Computed values

compound, space group, case, theory, computed E_gap [eV], expt.
GeO2, C2/m, -, DFT-HSE06, 4.2, "GeO2 (rutile, P42/mnm): band gap 4.68 eV"
C₆H₈N₂O₂, "P2₁/c, No. 14", -, HSE06+D3, 3.3, -
La2Si2O7, P21, -, DD-RSH-CAM+SOC, 6.6, -
Cr₅Al₂C₃, "R3̄m, No. 166", -, PBEsol+DMFT, 0.0, -
Al₃BP₄, "Amm2, No. 38", -, DFT-HSE06, 1.7, -
Sc3VC2P2, P-3m1, -, HSEsol, 0.0, -
Zr₄TiCrN₆, "C2/m, No. 12", -, DFT-HSE06, 0.0, -
La₃CuSnSe₇, "P6₃, No. 173", (0001) in-plane biaxial strain of -1%, DFT-HSE06, 2.2, -
MgGa, C2/m, "+1.6% uniaxial strain along [001], other dimensions held", DFT (LDA), 0.0, -
ordered Zn₀.₅Cd₀.₅Se₂, "P2₁/c, No. 14", -, DD-RSH-CAM, 1.5, -
Fr₂KI₃, "P3̄m1, No. 164", "ordering with P3m1 symmetry, 17% of pairs unlike", CAM-B3LYP, 7.0, -
ThSi2-type YSi2, I41/amd, -, MN12-SX, 0.0, "YSi2 (phase not stated): band gap 0 eV (metallic, no gap)"